Formula & System & Method & Remark & Result \\
\hline
third intermediate along the hydrolysis pathway of SiO$_2$ in water, modeled as Si-O bond cleavage in the Si(OH)F$_2$-OSiH$_3$ cluster & 4 further explicit waters, in pure water, associative path; at this point: adduct & ωB97M-V/SMD//B3LYP-D4 & - & Wiberg bond index of the Si–O bond to the leaving group 0.39; q$_{IAO}$(central Si) 1.97 e; IAO charge q(O) of the leaving atom -0.87 e \\
gaseous ZrCl3(hmds) & name: (bis(trimethylsilyl)amido)trichlorozirconium & ωB97M-V//ωB97X-D3(BJ) & - & E(cation//cation) − E(cation//neutral) -0.62 eV; anion relaxation energy (E$_{relaxed}$ − E$_{neutral}$ geometry) -0.70 eV \\
Si2N2O & recoiling Si atom, sinoite structure, axes c < b < a, bonded to 3 N and 1 O, 200-atom cell at 0 K, kicked along [0.15 0.22 -1], 48° from pointing at a bonded neighbour, on a line that passes 0.8 Å from the N atom 3.1 Å ahead, one trajectory after a recoil of 61.6 eV & PBEsol on r2SCAN geometries & not checked against measurements & stored energy of the relaxed damage 6.13 eV \\
AlH$_2$F* → AlHF* + H* on the Al-terminated D0₂₃ ZrAl$_3$(110) surface & - & harmonic transition-state theory on optB88-vdW//rev-vdW-DF2 & the same calculation in rev-vdW-DF2 missed its lab check on barriers & 200 °C forward rate constant, log10(k/s⁻¹) 10.8; 300 °C forward rate constant, log10(k/s⁻¹) 11.3; 400 °C forward rate constant, log10(k/s⁻¹) 11.6; log10(k$_{rev}$/s⁻¹) at 300 °C, per site at unit coverages 12.1; log10 of the reactive sticking probability at 300 °C 0.0 \\
shorted capacitor of polar (Pca21) Hf0.5Zr0.5O2 (001) on Ti-ended TiN(111) and under Ta-ended TaN(111) & 8 cation planes thick, ordered alloy, rock-salt TiN and rock-salt TaN strained to fit the film, abrupt single-domain model, polarization counted from cubic fluorite, polarized toward the top interface & TASK on r2SCAN+rVV10 geometries & not checked against measurements & normal component of the electric field within the film (negative if directed against the polarisation) 5.0 MV/cm \\
the reactant complex of the gas-phase oxidative addition Ru(dmbd)(CO)2 + HF → RuH(dmbd)F(CO)2 & singlet; dmbd: 2,3-dimethylbutadiene & PBE0-D3(BJ)//ωB97X-D3(BJ) & not checked against measurements & 298 K enthalpy referenced to the isolated reactants -22.5 kJ mol⁻¹ \\
a single Cr adatom on Au(100) & - & r2SCAN+rVV10 & this method missed its lab check on metal adatoms & atomic adsorption energy with respect to the isolated atom (negative means binding) -2.960 eV \\
hydroxylated monoclinic HfO$_2$(001) (7.6 bridging OH per nm²) with adsorbed H$_2$ & molecularly adsorbed at 0.95 per nm² & r2SCAN+rVV10 & - & closest-contact distance between adsorbate H and surface Hf atoms not bonded to each other 2.87 Å; largest change in H-H bond length on adsorption 0.007 Å \\